{"formula": "CoO (100) surface, no adsorbates", "case": "top Co atom (originally bonded to 5 O) carrying 2 acnac (the surface has 2 H on its O atoms; acnac = 4-iminopent-2-en-2-olate), 1.42 nm² surface cell", "xc": "r2SCAN+rVV10", "remark": "another spin state is close in energy", "q_Bader(Co) [e]": 1.29, "overall QTAIM (Bader) charge of the ligands [e]": -1.42, "outward atomic displacement of Co [Å]": 2.04, "bond length from the Co atom to its nearest bonded surface atom [Å]": 1.95, "number of bonds still linking the Co atom to the surface": 1}
{"formula": "bixbyite O₃Sc₂", "case": "Coᵢ defect", "xc": "DFT-r2SCAN", "Bader charge of the Co atom in charge state +4 [e]": 1.52, "Bader charge of the Co atom in charge state +3 [e]": 1.29, "Bader charge of the Co atom in charge state +2 [e]": 1.20, "Bader charge of the Co atom in charge state +1 [e]": 0.75, "Bader charge of the Co atom in charge state -1 [e]": 0.08, "Bader charge of the Co atom in charge state -2 [e]": -0.20}
{"formula": "ordered AlSb₀.₇₅As₀.₂₅", "sg": "P-43m, #215", "case": "Coᵢ defect, ordered alloy", "xc": "r2SCAN+rVV10", "Bader charge of the Co atom in charge state +1 [e]": 0.19, "Bader charge of the Co atom in charge state 0 [e]": 0.00}